Computed values

Q: What does r²SCAN + spin-orbit coupling give for Cu2Sr2O5 (Pbam) (remark: The undoped crystal's own electrons and holes change the coefficient by 10 μV/K or more up to 10²¹ per cm³ at 300 K, up to 10²¹ at 600 K and up to 10²¹ at 900 K, and the second set's often at heavier doping and lower temperature too. Those values, of which some even have their sign reversed, hang on the overlap, and on giving electrons and holes the same relaxation time. r2SCAN can close a real gap. HSE06 gives these bands a gap of 0.29 eV)?
A: The S (undoped, 300 K) is -17 μV/K, the S (undoped, 600 K) is -26 μV/K and the S (undoped, 900 K) is -35 μV/K.

Task: estimate the r²SCAN + spin-orbit coupling result for Sr2SnTe3 (Immm) (remark: The undoped crystal's own electrons and holes change the coefficient by 10 μV/K or more up to 10¹⁸ per cm³ at 900 K, and the second set's often at heavier doping and lower temperature too. Those values hang on the gap, and on giving electrons and holes the same relaxation time. r2SCAN usually makes a gap too narrow. HSE06 gives these bands a gap of 1.56 eV).
Answer: intrinsic Seebeck coefficient along the a axis at 900 K -224 μV/K, intrinsic Seebeck coefficient along the b axis at 900 K -372 μV/K and Seebeck coefficient along c at zero doping and T = 900 K 635 μV/K

Q: What does HSE06 + spin-orbit coupling give for ordered In0.5Al0.5S (C2/c)?
A: The S (undoped, 600 K) is -197 μV/K and the S (undoped, 900 K) is -151 μV/K.

Task: estimate the HSE06 + spin-orbit coupling result for Cu4Al (P213).
Answer: S (undoped, 300 K) 1 μV/K, S (undoped, 600 K) 3 μV/K and S (undoped, 900 K) 3 μV/K

Task: estimate the r²SCAN + spin-orbit coupling result for PbZrO4 (I41md).
Answer: intrinsic Seebeck coefficient along the a axis at 900 K -577 μV/K and Seebeck coefficient along c at zero doping and T = 900 K -646 μV/K

Task: estimate the r²SCAN + spin-orbit coupling result for BiSnSr2P (P21/m) (remark: The undoped crystal's own electrons and holes change the coefficient by 10 μV/K or more up to 10¹⁹ per cm³ at 600 K and up to 10²⁰ at 900 K, and the second set's often at heavier doping and lower temperature too. Those values, of which some even have their sign reversed, hang on the gap, and on giving electrons and holes the same relaxation time. r2SCAN usually makes a gap too narrow. HSE06 gives these bands a gap of 0.40 eV).
Answer: thermoelectric power of the undoped crystal along its lowest-resistivity direction at 300 K -344 μV/K, thermoelectric power of the undoped crystal along its lowest-resistivity direction at 600 K -247 μV/K, thermoelectric power of the undoped crystal along its lowest-resistivity direction at 900 K -202 μV/K, intrinsic thermopower along the second most conductive direction at 300 K -434 μV/K, intrinsic thermopower along the second most conductive direction at 600 K -254 μV/K and intrinsic thermopower along the second most conductive direction at 900 K -195 μV/K

Task: estimate the HSE06 + spin-orbit coupling result for Pd3PtS4 (P42/m).
Answer: S (undoped, 600 K) -140 μV/K and S (undoped, 900 K) -120 μV/K

Task: estimate the r²SCAN + spin-orbit coupling result for BeAg2GeSe4 (I-4) (remark: The undoped crystal's own electrons and holes change the coefficient by 10 μV/K or more up to 10¹⁸ per cm³ at 900 K, and the second set's often at heavier doping and lower temperature too. Those values hang on the gap, and on giving electrons and holes the same relaxation time. r2SCAN usually makes a gap too narrow. HSE06 gives these bands a gap of 1.63 eV).
Answer: S (undoped, 600 K) -642 μV/K and S (undoped, 900 K) -437 μV/K